crystal & space group & case & method & result \\
\hline
alpha-quartz GeO2 & P3121 & -3% uniaxial strain along [0001], other dimensions held & AM05 & strain energy 4.463 meV atom⁻¹; uniaxial stress σ (positive in tension) -3.643 GPa \\
ZrPtSi & Pnma & +2.4% uniaxial strain along [100] & optPBE-vdW & strain energy 5.612 meV atom⁻¹; uniaxial stress σ (positive in tension) 4.391 GPa \\
SrFeCr2O8 & P-3m1, trigonal & uniaxial [11-20] strain of +2%, laterally clamped & PET-OMat-S (machine-learned potential) & strain energy 1.935 meV atom⁻¹; uniaxial stress σ (positive in tension) 1.998 GPa \\
ScInSi2O7 & Imma, orthorhombic & (001) in-plane biaxial strain of -2% & PBEsol & strain energy 13.44 meV atom⁻¹; average in-plane stress (tensile positive) -11.38 GPa \\
3R-tungsten(IV) sulfide & - & +0.5% [1-100] uniaxial strain & SevenNet-l3i5+D3(BJ) (machine-learned potential) & strain energy 0.220 meV atom⁻¹; uniaxial stress σ (positive in tension) 0.814 GPa \\
Zr3TiCo4Ge4 & Pm, monoclinic & uniaxial [100] strain of +2.4%, laterally clamped & MACE-MPA-0 (machine-learned potential) & strain energy 6.602 meV atom⁻¹; uniaxial stress σ (positive in tension) 5.655 GPa \\
B20 cobalt monosilicide & - & uniaxial [111] strain of +2%, laterally clamped & LDA & strain energy 5.151 meV atom⁻¹; uniaxial stress σ (positive in tension) 8.082 GPa \\
Nb3Mo2Ru & Cmmm, orthorhombic & (001) in-plane biaxial strain of -1.5% & PET-OMAD-S (machine-learned potential) & strain energy 9.471 meV atom⁻¹; average in-plane stress (tensile positive) -6.448 GPa \\